| Formula | Space group | Method | Result |
|---|---|---|---|
| tetragonal SrCuGe | I41md, no. 109 | DFT-r2SCAN | stiffness coefficient c11 99.9 GPa; stiffness coefficient c12 33.9 GPa; stiffness coefficient c13 37.0 GPa; stiffness coefficient c33 125 GPa; stiffness coefficient c44 35.1 GPa; stiffness coefficient c66 33.8 GPa |
| trigonal Ba3PuTi2O9 | P-3m1, no. 164 | DFT-HSE06 | theoretical lowest direct bandgap 3.21 eV |